Simulation summary

formula & space group & system & theory & remark & result \\
\hline
bare Mo(110) surface & - & band of the skeletal bend at C bonded to three C and Ru (the 2nd highest in wavenumber of 3 such; 2 modes per cell) at the reacting site after the step Ru(dmbd)(CO)3 → Ru(dmbd)(CO)2* + CO* (dmbd = 2,3-dimethylbutadiene), cell area 1.1 nm² & rev-vdW-DF2 & such values missed their lab check in r2SCAN+rVV10; the product may have lower forms & mean harmonic wavenumber weighted by IR intensity 482 cm-1 \\
ZnO:Mn (P63mc, [Mn] = 1.2×10²¹ cm⁻³, 2.78% of Zn sites) & - & periodic neutral impurities, r2SCAN lattice of the undoped host, spin-orbit coupling neglected & HSE06 on r²SCAN geometries & not checked against measurements & relative conduction band velocity at E$_F$ assuming one electron per dopant (doped over undoped, with the dopant-array band-folding correction) 1; spectral weight of the unfolded conduction band at the hypothetical E$_F$ for n = N$_{dopant}$ 99 %; fraction of conduction-band weight on manganese at the level one electron per dopant would fill to 0.9 %; wavefunction weight of the undoped conduction band on the replaced atom, at the nominal Fermi level for one electron per impurity atom 1.3 % \\
solid Sn(C16H36N3O)2 (C16H36N3O has SMILES CC(C)(C)NCC([O-])(CNC(C)(C)C)CNC(C)(C)C) & - & molecular crystal, space group P21/c, Z = 4 in the primitive cell & rev-vdW-DF2 & - & mean Sn–O bond distance 2.111 angstrom; mean Sn–N bond distance 2.473 angstrom; nearest C–H distance between neighboring molecules 2.75 angstrom; shortest intermolecular hydrogen–hydrogen contact distance 2.29 angstrom; shortest intermolecular carbon–carbon contact distance 3.51 angstrom; nearest Sn–C distance between neighboring molecules 4.40 angstrom \\
the gas-phase reaction SiH3Ph → SiH2 + C6H6 & - & - & transition-state theory on CCSD(T)//PBE0-D3(BJ) & not checked against measurements & log10 of the first-order rate coefficient at the high-pressure limit, in s⁻¹, at 200 °C -17.9; log10 of the first-order rate coefficient at the high-pressure limit, in s⁻¹, at 300 °C -12.4; log10 of the first-order rate coefficient at the high-pressure limit, in s⁻¹, at 400 °C -8.5 \\
alpha-quartz SiO$_2$ & - & complex formed by magnesium substituting for silicon and the lithium interstitial, μ$_{tot}$(q = +2) = 1 μB, μ$_{tot}$(q = +1) = 2 μB, q = +1 in a metastable atomic configuration & DD-r²SCAN & it has rearranged away from the named sites; the same atoms are lower as another defect; a lower electronic state was found; such values missed their lab check & relaxation energy in charge state +2, from the equilibrium geometry of charge state +1 1.56 eV; relaxation energy in charge state +1, from the equilibrium geometry of charge state +2 5.63 eV \\
Ti-substituted Hf$_{0.5}$Zr$_{0.5}$O$_2$ with the tetragonal P42/nmc structure and an Ti cation fraction of 12.5% & - & polar-phase (111) in-plane lattice, ε$_∥$ = -2%, this phase in its lowest-energy epitaxial orientation, single quasirandom Hf$_{14}$Zr$_{14}$Ti$_4$O$_{64}$ supercell & r²SCAN+rVV10 & the tetragonal cell is distorted, and is tetragonal only on average & density ρ 7.849 g/cm^3; effective polar-mode frequency 221 cm-1 \\
reaction Pt(CH3)2(CO)2* → Pt(CH3)2(CO)* + CO* on Si-terminated PtSi(011) (axes b < a < c) precovered with 5.7 Cl per nm² & - & surface cell area 1.58 nm² & r²SCAN+rVV10//rev-vdW-DF2 & the same calculation in rev-vdW-DF2 missed its lab check on clean surfaces' barriers & transition-state energy relative to the gas-phase reactant 0.83 eV \\
amorphous Si$_2$N$_2$O surface bearing 1.7 NH$_2$ groups, 3.4 OH groups and 3.4 NH groups per square nanometer & - & etch step (*N)(*O)2SiF + HF(g) → (*N)(*O)SiF2 + *OH (HF breaking the Si-O back bond), initial d(Si–F) = 1.59 Å, d(Si–O) = 1.62 and 1.62 Å, d(Si–N) = 1.70 Å at the reacting Si, cleaved bond 1.62 Å, cell area 1.18 nm² & rev-vdW-DF2//r²SCAN+rVV10 & not checked against measurements; one patch of a glass that a learned potential made; one site of one small amorphous model; the surface is metastable, as it has a lower form & energy change on adsorption of the intact reactant (negative if bound) -0.78 eV; E(product) − E(separated reactants) at the best site found -0.39 eV \\
Rh & Fm$\bar{3}$m & Mn_Rh-O_i pair, 108-atom host supercell & DFT (r2SCAN) & not checked against measurements; only an order of magnitude, with no vibrational entropy & base-10 logarithm of the mass-action constant for pair formation at 100 °C (dilute solution, concentrations per host atom) 8.9; base-10 logarithm of the mass-action constant for pair formation at 400 °C (dilute solution, concentrations per host atom) 5.2 \\
HfC & Fm$\bar{3}$m & Y dissolved, chemical potentials bounded by the elemental phases or spontaneous vacancy formation, competing compounds not considered & RPBE on r²SCAN geometries & the same calculation in r2SCAN missed its lab check; this route is in doubt & equilibrium activation energy for diffusion by the Hf vacancy mechanism, relative to its most stable site (Hf-rich limit) 11.60 eV; equilibrium activation energy for diffusion by the Hf vacancy mechanism, relative to its most stable site (C-rich limit) 10.48 eV \\
amorphous gallium zinc oxide with an atomic Ga:Zn ratio of 5:1 & - & H atom (neighbours Ga at 1.68 Å (which has 4 O), Zn at 1.76 Å (4 O); nearest O at 2.43 and 2.51 Å) at an O vacancy with one H 2.3 Å away (charge 0; as H on metal; the missing O was bonded to 3 Ga; the metals nearest to the vacant site are Ga at 1.8 Å, Ga at 2.0 Å, Ga at 2.2 Å, Ga at 3.1 Å and Zn at 3.4 Å) & LAK on r²SCAN geometries & not checked against measurements; a learned potential made the glass; this form is never the stable one in HSE06 & isotropic hyperfine coupling a$_{iso}$(¹H) 52.3 MHz; principal hyperfine parameter A$_{ii}$ of ¹H (smallest in magnitude) 50.1 MHz; intermediate-magnitude principal value of the ¹H hyperfine tensor 50.7 MHz; largest-magnitude principal value of the ¹H hyperfine tensor 56.0 MHz \\
monolayer CuSbP$_2$S$_6$ in the CuInP$_2$S$_6$ structure & - & upward-pointing dipole, relaxed from a polar starting structure & DFT (r2SCAN) & not checked against measurements & a 6.248 angstrom; thickness t between the top and bottom planes of atoms 3.45 angstrom; out-of-plane 2D polarization (positive upward) 1.93 pC/m; ΔV (vacuum above minus vacuum below) 0.218 V \\